Simulation summary

Compound; Symmetry; Theory; N 2p electron count per atom (filled states); VBM-referenced center of mass of the occupied N 2p partial DOS [eV]; H 1s electron count per atom (filled states); VBM-referenced center of mass of the occupied H 1s partial DOS [eV]; Fe 3d electron count per atom (filled states); VBM-referenced center of mass of the occupied Fe 3d partial DOS [eV]
monoclinic C6H10Br4FeN2; P21/m, no. 11; r²SCAN+rVV10; 3.1; -7.85; 0.6; -6.95; 6.1; -4.83